DFT results

Crystal, Case, Method, Computed bandgap energy [eV]
Zn2NF, two-dimensional (2D) nanosheet, LAK, 0.00